single adatom of W on Mo(110) with one quarter of its top-layer sites taken by Ni by transition-state theory on RPBE with r2SCAN+rVV10's prefactor (remark: not checked against measurements; the added element's arrangement is assumed) => jump rate per path along the easiest diffusion direction at 25 °C 3.6e-07 s⁻¹, jump rate per path along the easiest diffusion direction at 100 °C 0.0022 s⁻¹, jump rate per path along the easiest diffusion direction at 250 °C 46 s⁻¹, jump rate per path along the easiest diffusion direction at 400 °C 11000 s⁻¹